Within r2SCAN+U, triclinic Ba3Cr7La7O30Ti3 (P1, no. 1) is found to have a magnetic moment per atom of 0.06 μB/atom.

orthorhombic AsLa2Si (Cmcm, no. 63) was studied in r2SCAN+rVV10, where its D(EF) equals 0.45 per eV per atom.

Within r2SCAN meta-GGA, hexagonal Ag6Ba2La (P6/mmm, no. 191) is found to have a bare intraband plasma frequency ħω_p of 3.79 eV, a minimum unscreened ħω_p over polarizations of 2.77 eV, a lowest plasmon frequency of 8.19 eV, a plasmonic figure of merit −ε′/ε″ at 633 nm of 0.48, a percentage of solar radiation absorbed by an opaque slab of 40 % and a T_vis of a 10 nm film of 40 %.

C8H10N4NiO6S2 (P-1) was studied in r2SCAN+rVV10, where its formation energy equals -0.54 eV per atom.

Within r2SCAN meta-GGA, orthorhombic nickel monoaluminide (Pmmn, no. 59) is found to have a NN Ni–Al separation of 2.45 Å.

Within r2SCAN+rVV10, rhombohedral Br3Cl3KTa (R3m, no. 160) is found to have a valence-band separation Ev1 − Ev2 of 0.09 eV.

Within r2SCAN+U+rVV10, trigonal Cl6NiRbRh (P312, no. 149) is found to have a formation energy of -1.22 eV per atom.

Within HSE06 hybrid DFT, Zr2PdPtSn2 (Pm) is found to have a calculated E_gap of 0.87 eV.